Calculated properties

formula  theory  interfacial energy γ [J m-2]
titanium digermanide contact on InGaP2 (001)  r2SCAN  0.68
vanadium dihydride contact on β-Ga2O3 (010)  r2SCAN  1.52
barium contact on boron phosphide (001)  r2SCAN  -1.32
gadolinium monosilicide contact on silicon (001), with interfacial Ag  r2SCAN  0.78
pentatantalum trisilicide contact on SiGe (001)  r2SCAN  1.47
Zr2Co contact on indium phosphide (001)  r2SCAN  -1.39
titanium contact on Cd2SeTe (001)  r2SCAN  -0.76
silver contact on AlGaAs2 (110)  r2SCAN  0.93
V3Pd contact on cadmium sulfide (0001)  r2SCAN  -0.05
platinum contact on zinc oxide (000-1)  r2SCAN  1.40
dicalcium nitride contact on silicon (001)  r2SCAN  0.50
Co2Si on AlAs(001)  r2SCAN  1.57
tin contact on zinc selenide (110)  r2SCAN  0.55
MgAu on α-Ga2O3(0001)  r2SCAN  -3.11
Ta2Ni on GaAs(110)  r2SCAN  1.08
AgZn on Si(111)  r2SCAN  0.84
palladium contact on diamond (111)  r2SCAN  3.40
Pt on 3C-SiC(001)  r2SCAN  -0.36
rhenium trioxide contact on gallium arsenide (001)  r2SCAN  -0.61
Sc3Si5 contact on silicon (001), with interfacial Sb  r2SCAN  0.87
yttrium monosulfide contact on N-terminated diamond (111)  r2SCAN  3.44
Sc3RuC4 on GaP(001)  r2SCAN  -0.25
ditungsten boride contact on Ga2AsSb (001)  r2SCAN  2.08
silver contact on 3C-SiC (110)  r2SCAN  2.60